First-principles data

r2SCAN gives tetragonal CCaMo₂Si₂ [No. 123] a 3d-projected local density of states at the Fermi level per eV per calcium atom of 0.15, a 4d-projected local density of states at the Fermi level per eV per molybdenum atom of 0.86, a 3p-projected local density of states at the Fermi level per eV per silicon atom of 0.21 and a 2p-projected local density of states at the Fermi level per eV per carbon atom of 0.15. r2SCAN gives orthorhombic B₂La₃N₄ [No. 71] a 5d-projected local density of states at the Fermi level per eV per lanthanum atom of 0.20, a 4f-projected local density of states at the Fermi level per eV per lanthanum atom of 0.031, a 2p-projected local density of states at the Fermi level per eV per boron atom of 0.069 and a 2p-projected local density of states at the Fermi level per eV per nitrogen atom of 0.042. r2SCAN gives orthorhombic ordered Ba₀.₅Sr₀.₅Ag₅ [No. 47] a 5d-projected local density of states at the Fermi level per eV per barium atom of 0.86, a 4d-projected local density of states at the Fermi level per eV per strontium atom of 0.61 and a 4d-projected local density of states at the Fermi level per eV per silver atom of 0.050. r2SCAN gives rhombohedral La₃Ni₈Sn [No. 160] a 5d-projected local density of states at the Fermi level per eV per lanthanum atom of 0.48, a 4f-projected local density of states at the Fermi level per eV per lanthanum atom of 0.073, a 3d-projected local density of states at the Fermi level per eV per nickel atom of 0.62, a 5s-projected local density of states at the Fermi level per eV per tin atom of 0.039 and a 5p-projected local density of states at the Fermi level per eV per tin atom of 0.75. r2SCAN gives cubic Ni₂Pd [No. 227] a 3d-projected local density of states at the Fermi level per eV per nickel atom of 1.57 and a 4d-projected local density of states at the Fermi level per eV per palladium atom of 0.79. r2SCAN predicts that tetragonal Al₄GaPd [No. 141] has a 4d-projected local density of states at the Fermi level per eV per palladium atom of 0.047, a 4s-projected local density of states at the Fermi level per eV per gallium atom of 0.024, a 4p-projected local density of states at the Fermi level per eV per gallium atom of 0.23 and a 3p-projected local density of states at the Fermi level per eV per aluminum atom of 0.20. r2SCAN predicts that tetragonal Al₄AuBa₂Ga₃ [No. 115] has a 5d-projected local density of states at the Fermi level per eV per barium atom of 0.44, a 5d-projected local density of states at the Fermi level per eV per gold atom of 0.12, a 4s-projected local density of states at the Fermi level per eV per gallium atom of 0.032, a 4p-projected local density of states at the Fermi level per eV per gallium atom of 0.32 and a 3p-projected local density of states at the Fermi level per eV per aluminum atom of 0.32. r2SCAN predicts that tetragonal Bi₃La₂Rh₄Sb [No. 115] has a 5p-projected local density of states at the Fermi level per eV per antimony atom of 0.27. r2SCAN predicts that tetragonal As₄La₂MgRh₃ [No. 115] has a 5d-projected local density of states at the Fermi level per eV per lanthanum atom of 0.30, a 4f-projected local density of states at the Fermi level per eV per lanthanum atom of 0.080, a 4d-projected local density of states at the Fermi level per eV per rhodium atom of 0.52, a 4s-projected local density of states at the Fermi level per eV per arsenic atom of 0.048 and a 4p-projected local density of states at the Fermi level per eV per arsenic atom of 0.24. r2SCAN predicts that Sr2UNpN6 [C2/m] has a 4d-projected local density of states at the Fermi level per eV per strontium atom of 0.062, a 6d-projected local density of states at the Fermi level per eV per uranium atom of 0.087, a 5f-projected local density of states at the Fermi level per eV per uranium atom of 0.49, a 6d-projected local density of states at the Fermi level per eV per neptunium atom of 0.077, a 5f-projected local density of states at the Fermi level per eV per neptunium atom of 0.50 and a 2p-projected local density of states at the Fermi level per eV per nitrogen atom of 0.52. r2SCAN gives Pd3B [Imm2] a 4d-projected local density of states at the Fermi level per eV per palladium atom of 0.22 and a 2p-projected local density of states at the Fermi level per eV per boron atom of 0.22. r2SCAN predicts that trigonal Rh₁₂Sb₇Y₂ [No. 147] has a 4d-projected local density of states at the Fermi level per eV per yttrium atom of 0.74, a 4d-projected local density of states at the Fermi level per eV per rhodium atom of 0.89, a 5s-projected local density of states at the Fermi level per eV per antimony atom of 0.046 and a 5p-projected local density of states at the Fermi level per eV per antimony atom of 0.34. r2SCAN gives tetragonal IrNbV₂ [No. 131] a 4d-projected local density of states at the Fermi level per eV per niobium atom of 0.42, a 3d-projected local density of states at the Fermi level per eV per vanadium atom of 0.67 and a 5d-projected local density of states at the Fermi level per eV per iridium atom of 0.25. r2SCAN predicts that orthorhombic C₃NbZr₂ [No. 62] has a 4d-projected local density of states at the Fermi level per eV per zirconium atom of 0.22, a 4d-projected local density of states at the Fermi level per eV per niobium atom of 0.47 and a 2p-projected local density of states at the Fermi level per eV per carbon atom of 0.18. r2SCAN predicts that TaV5S2 [Immm] has a 5d-projected local density of states at the Fermi level per eV per tantalum atom of 0.42, a 3d-projected local density of states at the Fermi level per eV per vanadium atom of 0.94 and a 3p-projected local density of states at the Fermi level per eV per sulfur atom of 0.044. r2SCAN gives triclinic Nb₆Ta₂W [No. 2] a 5d-projected local density of states at the Fermi level per eV per tantalum atom of 1.08, a 4d-projected local density of states at the Fermi level per eV per niobium atom of 1.02 and a 5d-projected local density of states at the Fermi level per eV per tungsten atom of 0.69.